amorphous SiO2 with 1.4 free OH per nm², reaction Si* + NbCl5(g) → [1 Nb in Si's place, with 1 Cl adsorbed]* + SiCl4(g) at a top Si atom (originally bonded to 4 O), 1.45 nm² cell by r2SCAN+rVV10 (remark: not checked against measurements; a state may be metastable; one patch of a glass that a learned potential made; the site is in a strained three-membered ring; the surface is metastable, as it has a lower form) → reaction energy of the conversion -0.02 eV
HfO2 in the antipolar Pbca structure, dual-substituted on the cation sublattice with 3.12% Y and 3.12% V, stress-free, one quasi-random Hf30YVO64 cell by HSE06 on r2SCAN+rVV10 geometries (remark: not checked against measurements) → energy above the polar orthorhombic phase (Pca2_1) -2.2 meV per formula unit
La,H-codoped polar orthorhombic Hf0.5Zr0.5O2 (Pca2₁) with La on 3.12% of cation sites and H on 1.56% of anion sites, stress-free, one quasi-random Zr16Hf15LaO63H cell, uniform polarization reversal through the tetragonal structure by r2SCAN+rVV10 → average anion displacement relative to the cations 0.563 Å, path-averaged Z* per anion -1.92 e
CHCHCC* → C2H2* + C2* on Co/Si-terminated CoSi2(110) by RPBE//rev-vdW-DF2 → activation energy (Ea) relative to the adsorbed reactant state 1.23 eV
intermediate in aqueous H2SO5 oxidation of the Ge-Si bond in the Ge(OH)3-SiH3 SiGe cluster model, 3 further explicit waters, etchant at 1 mol/L, its parts already together, multistep oxidation; at this point: with the bond broken and nothing in its place by B3LYP-D4/C-PCM → interatomic distance r(Ge-Si) for the bond to the departing group 6.140 Å
elementary step CH3CH(CH3)OH* → CH3C(CH3)OH* + H* on PF3-covered Ir(111) with 2.9 preadsorbed PF3 per nm², 1.03 nm² cell by rev-vdW-DF2 → carbon-hydrogen distance in the activated complex (bond being broken) 2.05 Å, imaginary frequency of the transition state (magnitude, rigid slab) 471 cm-1, net charge on the adsorbate at the saddle point (Bader partitioning) 0.40 e, zero-point vibrational energy correction to the forward reaction barrier -0.18 eV
amorphous oxide of In and Ga in the atomic ratio 1:5, Ga atom (with a share of the trapped electrons; neighbours O at 1.90, 1.96 and 1.96 Å; nearest metal Ga at 2.48 Å; 2.41 Å from the defect) at interstitial H (charge -1; as a hydroxyl; nearest metals Ga at 2.4 Å, Ga at 2.5 Å, In at 2.6 Å, Ga at 3.0 Å and Ga at 3.1 Å) by r²SCAN (remark: such values missed their lab check; a learned potential made the glass; metals trap two of the electrons, and in HSE06 such forms are almost never as stable as charge +1) → quadrupole interaction constant C_Q of the ⁷¹Ga nucleus -29.0 MHz, η (EFG) 0.45
missing Si atom near the Al2O3/4H-SiC(0001) interface, 5.9 Å into the 4H-SiC from interface 1, the Si face, (0001), of 4H-SiC against Al2O3, at a site bonded to 4 C by HSE (remark: one site in one model; this method missed its lab check) → A_iso(C-13) at the site of maximum spin density, q = -3 121.8 MHz
MgO(111) pre-hydroxylated to 13.1 bridging OH/nm², with 9.8 OH/nm² subsequently displaced by F, removal of one surface atom as MgF2(g), 0.92 nm² cell by RPBE//r2SCAN+rVV10 (remark: not checked against measurements; an upper bound) → ΔE_removal at the most favorable site found, with any ligands drawn from the surface 4.98 eV
a-InGaZnO (In:Ga:Zn = 10:1:1), O atom (bonded to 3 In and 1 Zn at 1.96 to 2.18 Å), defect-free, quenched sample 6 by LAK on r2SCAN geometries (remark: such values missed their lab check; a learned potential made the glass) → C_Q(¹⁷O) -2.60 MHz
Cr1 Si2 (P6222, no. 180), C40 structure, in shear on (11-21) along [1-100], other stresses relaxed by r²SCAN → frequency of the softest zone-centre optical mode under 21% shear strain (negative values denote imaginary modes) 5.37 THz
amorphous oxide of In and Zn in the atomic ratio 2:1, O atom (bonded to 3 In and 1 Zn; 2.85 Å from the defect) at interstitial H (charge -1; as a hydroxyl; nearest metals Zn at 2.5 Å, In at 2.6 Å, In at 2.6 Å, Zn at 2.7 Å and In at 2.9 Å) by HSE06 on r2SCAN geometries (remark: such values missed their lab check; a learned potential made the glass; it may ionize in a larger cell; metals trap two of the electrons, and in HSE06 such forms are almost never as stable as charge +1; includes a lasting rearrangement of the glass) → C_Q(¹⁷O) -3.02 MHz
a-InGaZnO (In:Ga:Zn = 2:3:1), metal atom (of those within 4 Å) whose 1s level changes most at interstitial H (charge +1) by r²SCAN (remark: such values missed their lab check, which had only other elements; a learned potential made the glass; some sites aren't minima in HSE06; some sites include a lasting rearrangement of the glass) → mean magnitude of the ¹¹⁵In quadrupolar coupling constant C_Q over 12 sites where that atom is In 219 MHz, ¹¹⁵In nuclear quadrupole coupling constant C_Q (absolute value, minimum over 12 indium sites) 83 MHz, maximum magnitude of the ¹¹⁵In quadrupolar coupling constant C_Q over 12 In sites 498 MHz, standard deviation (1σ) of the magnitude of the ¹¹⁵In quadrupolar coupling constant C_Q over 12 In sites 116 MHz, mean magnitude of the ¹¹⁵In quadrupolar coupling constant C_Q over the 3 sites coordinated by 5 O 362 MHz, mean magnitude of the ¹¹⁵In quadrupolar coupling constant C_Q over the 8 sites coordinated by 6 O 165 MHz
wurtzite ZnO with Li on 16.7% of the cation sites and Ga on 16.7% of the cation sites, stress-free, one quasi-random Zn32Li8Ga8O48 cell by r2SCAN+rVV10 → unit-cell volume per cation site 22.77 Å^3, c-to-a ratio 1.601, average internal parameter u 0.3808
diffusion of the B interstitial or interstitialcy along the Σ5 (310)[001] symmetric tilt grain boundary in diamond-cubic Si, charge 0 by r²SCAN (remark: not checked against measurements; a filled level lies in the conduction band, so the defect's own charge may not be the cell's) → segregation energy relative to the same defect in bulk Si (negative = favorable) -1.05 eV
reaction HfH(cyclo[CCHCHCHCH])(NH)* → Hf(cyclo[CCHCHCHCH])(NH)* + H* on Hf/N-terminated HfN(100) by harmonic transition-state theory on r2SCAN+rVV10//rev-vdW-DF2 (remark: the same calculation in rev-vdW-DF2 missed its lab check on barriers) → log10 of the forward rate constant in s⁻¹ at 200 °C 0.9, log10 of the forward rate constant in s⁻¹ at 300 °C 3.1, log10 of the forward rate constant in s⁻¹ at 400 °C 4.7, base-10 logarithm of the per-site reverse rate constant in s⁻¹ at 300 °C and unit coverages 9.7
Ge(100)-(2×1), with one Br on each dimer atom, etch step H(g) → H (on the site's neighbour Ge), with the surface's Ge-Ge parted (the first reaction of H• near the Ge-Ge back bond of (*Ge)2(*GeBr)GeBr), 1.28 nm² cell by HSE06-D3(BJ)//r2SCAN+rVV10 (remark: its k-points omit Γ, so the gap may be too wide; the saddle may be that of another motion) → calculated band gap of the thin slab at the transition state, including surface states 1.64 eV
zinc-blende SiGe, substitutional Ga on the Si site complexed with substitutional Ga on the Si site, an ordered alloy, charge -1, spin 1/2, about C2v symmetry, nucleus: Si with 4 Ge at 2.39 to 2.41 Å, 6.1 Å from the atom with the most spin, mean of 4 alike by DD-PBE0 on HSE06 geometries (remark: the cell is far too small for this state; the isotropic part lacks core polarization) → Fermi-contact hyperfine coupling a for silicon-29 -0.96 MHz, ²⁹Si anisotropic hyperfine parameter b (with A∥ = a + 2b) -1.49 MHz
NiF2(ads) → NiF(ads) + F(ads) on NiSi(010) (Ni/Si termination, b < a < c) by RPBE//rev-vdW-DF2 (remark: this method puts whole depositions too far uphill) → reaction energy for separately adsorbed reactants and products -1.53 eV
amorphous oxide of In and Ga in the atomic ratio 2:1, O atom (bonded to 2 In and 1 Ga; 2.84 Å from the defect) at an O vacancy holding one H (charge +1; as H on metal; the missing O was bonded to 2 In and 2 Ga; nearest metals Ga at 1.8 Å, Ga at 2.6 Å, In at 2.7 Å, Ga at 3.5 Å and Ga at 3.5 Å) by LAK on r2SCAN geometries (remark: such values missed their lab check; a learned potential made the glass; includes a lasting rearrangement of the glass) → C_Q(¹⁷O) 5.44 MHz
gas-phase ligand exchange AlH(CH3)2 + Si(CH3)3(N(CH3)2) → AlH(N(CH3)2)(CH3) + Si(CH3)4 by transition-state theory with Eckart tunneling on PBE0-D3(BJ)//ωB97X-D3(BJ) (remark: not checked against measurements) → log₁₀ of the rate coefficient in cm³ molecule⁻¹ s⁻¹ at 100 °C in the high-pressure limit -25.8, log₁₀ of the rate coefficient in cm³ molecule⁻¹ s⁻¹ at 200 °C in the high-pressure limit -24.0, log₁₀ of the rate coefficient in cm³ molecule⁻¹ s⁻¹ at 300 °C in the high-pressure limit -22.8, log₁₀ of the rate coefficient in cm³ molecule⁻¹ s⁻¹ at 400 °C in the high-pressure limit -21.9
wurtzite AlN(0001) thin-film capacitor with its top and bottom Ag(001) electrodes shorted together, 8 cation planes thick, fcc Ag strained to fit the film, abrupt single-domain model by RPBE on r2SCAN+rVV10 geometries (remark: the same calculation in HSE06 missed its lab check; the electrode is strained by up to 7.0%; an electrode reconstructed) → electron barrier height for polarization directed away from the interface 3.51 eV, electron Schottky barrier height with polarization pointing toward the interface 2.11 eV, φBp at the interface where P points from the electrode into the film 0.79 eV, hole Schottky barrier height with polarization pointing toward the interface 2.19 eV
m-ZrO2(-111) fluorinated to 18.0 F per nm², reaction Zr* + 4 F* + 2 C2H6(g) → Zr vacancy + ZrF2(C2H5)2(g) + 2 HF(g) at a top Zr atom (originally bonded to 6 F; already out on the surface, 6.4 Å from its lattice site), in a rebuilt form of the surface, 1.33 nm² cell by rev-vdW-DF2//r2SCAN+rVV10 (remark: r2SCAN+rVV10 missed its lab check on which materials etch; the surface has many rebuilt forms, and lower ones may exist; the surface is metastable, as it has a lower form) → overall reaction energy per atom removed 6.91 eV
O monovacancy near the interface of SnO(001) capped with amorphous Al2O3, 6.0 Å into the amorphous Al2O3 from interface 1, total charge 0, reaction: the O vacancy + H2 → 2 H on its cations by HSE06+D3(BJ) + transition-state theory with a kT/h prefactor (remark: one path at one site in one model; not checked against measurements) → log10 of the ZPE-corrected forward rate constant in s⁻¹ at 125 °C 6.7, log10 of the ZPE-corrected forward rate constant in s⁻¹ at 400 °C 9.5, decadic logarithm of the ZPVE-corrected rate constant of the reverse reaction in s⁻¹ at 125 °C -11.8, decadic logarithm of the ZPVE-corrected rate constant of the reverse reaction in s⁻¹ at 400 °C -1.5
B/CoAl(110) (Al–Co-terminated surface), 1.5 B atoms/nm², most stable site by RPBE on rescaled rev-vdW-DF2 geometries (remark: the same calculation in rev-vdW-DF2 missed its lab check on pure metals) → adsorption energy for BH3(g) + * → B* + 3/2 H2(g) (negative if exothermic) -0.68 eV
Al3 Ni2 (P-3m1, no. 164), vacancy-assisted Mo migration, on Al's site, paired with a vacancy of Al by r²SCAN (remark: not checked against measurements; activation energies built on it missed their lab check) → in-plane migration barrier, (001) plane 0.92 eV, upper limit on the migration energy for diffusion in all three dimensions 1.37 eV, peak energy of the highest impurity–vacancy exchange step, measured from the most strongly bound impurity–vacancy pair 0.92 eV
SiO2 on Si0.75Ge0.25(001) strained to Si, Si atom (bonded to 4 O at 1.61 to 1.63 Å; 5.2 Å from the defect's centre; 1.4 Å into the amorphous SiO2 from the interface) at interstitial H (charge 0; spin moment 1 μB; 0.9 Å into the amorphous SiO2 from the interface) in a stack by HSE (remark: one small model of the interface; the alloy is an ordered stand-in) → IAO-derived net atomic charge q(Si) in the ground state 1.83 e
m-ZrO2, substitutional Ru on the Zr site, charge +2, spin 1, about C1 symmetry, nucleus: O with 1 Ru at 1.99 Å and 2 Zr at 2.12 to 2.13 Å, 1.99 Å from the atom with the most spin by HSE (remark: the ground state is unsure) → principal component of A(¹⁷O) with the smallest absolute value 1.80 MHz, oxygen-17 hyperfine interaction tensor eigenvalue with the middle absolute value -2.30 MHz, ¹⁷O A-tensor eigenvalue of largest magnitude -12.8 MHz, core-polarization contribution to the ¹⁷O isotropic hyperfine coupling constant 2.11 MHz
bixbyite Y2O3, missing O atom complexed with a missing Y atom, charge 0, spin 1/2, on the Y site with 6 O at a mean 2.28 Å, about C1 symmetry, nucleus: O with 4 Y at 2.28 to 2.32 Å, 2.81 Å from the atom with the most spin by HSE (remark: this charge is never the stable one) → ¹⁷O Fermi contact term -13.5 MHz, anisotropic part b of the ¹⁷O hyperfine interaction (A∥ = a_iso + 2b) -10.5 MHz, e²qQ/h for ¹⁷O 0.94 MHz, quadrupole asymmetry parameter 0.74, site spin magnetisation (Voronoi-cell integration) 0.059 electrons, integrated s spin density inside the atomic PAW sphere 0.002 electrons
reaction Mo(C6H6)2* + O* → Mo(cyclo[CCHCHCHCHCH])(C6H6)* + OH* on Mo(321) precovered with 10.8 O per nm², 1.67 nm² cell by RPBE//rev-vdW-DF2 (remark: the barrier may be too high, as the path starts above the reactants' lowest state; it binds differently on the clean surface; the clean surface's cell may differ in width) → change in transition-state energy from the clean surface, with both energies relative to the gas 4.88 eV
Zr diffusion along the coincidence interface of Cu(001) with TiN(001), matched at 13:9 surface cells, rotated by 33.7°, TiN strained by 1.5% and 1.5% by r²SCAN (remark: this method missed its lab check; an idealized interface) → segregation energy referenced to the solute's lowest-energy site in bulk Cu (negative values favor segregation) -1.46 eV
the reaction AlH(Cp)* → Al(Cp)* + H* on Al-terminated NiAl(100) by rev-vdW-DF2 (remark: this method puts whole depositions too far uphill; an adsorbate's ring lies on the surface, and has nearly left its metal) → reaction energy for separately adsorbed reactants and products 0.04 eV